First-principles data

We ran r2SCAN meta-GGA on CaSc3Cu8 in P3m1 and found that its average Bader volume per Ca atom is 12.6 Å³, its average Bader volume per Sc atom is 12.0 Å³ and its average Bader volume per Cu atom is 16.8 Å³. We ran r2SCAN meta-GGA on SrIrSi in P213 and found that its average Bader volume per Sr atom is 19.2 Å³, its average Bader volume per Ir atom is 32.8 Å³ and its average Bader volume per Si atom is 16.0 Å³. When FeSnRuO6 in P42nm is calculated with r2SCAN+U, the average Bader volume per Fe atom is 7.6 Å³, the average Bader volume per Sn atom is 9.8 Å³, the average Bader volume per Ru atom is 9.8 Å³ and the average Bader volume per O atom is 12.1 Å³. When K3Fe(SO4)3 in R-3 is calculated with r2SCAN+U, the average Bader volume per K atom is 20.5 Å³, the average Bader volume per Fe atom is 7.6 Å³, the average Bader volume per S atom is 3.6 Å³ and the average Bader volume per O atom is 16.6 Å³.